Computed values

Compound & Symmetry & Case & Functional & Remark & Minimum optical phonon frequency ω$_{min}$ at the Γ point (imaginary modes negative) [cm⁻¹] \\
\hline
tetragonal ordered W$_{0.5}$Mo$_{0.5}$O$_{3}$ & P4mm & under uniaxial strain of +0.8% in the [100] direction & DFT-PBE & - & -364.1 \\
hexagonal Na$_{6}$GeSe & P-6m2 & - & MACE-MPA-0 (machine-learned potential) & - & 48.71 \\
orthorhombic PdCd$_{2}$Zn & Pmm2 & - & MACE-MPA-0 (machine-learned potential) & - & 66.59 \\
trigonal WPtTe$_{4}$ & P-3m1 & - & PET-OMat-S (machine-learned potential) & doubtful: it relaxed to a cell whose proportions differ from the given one's by over 8% & 11.08 \\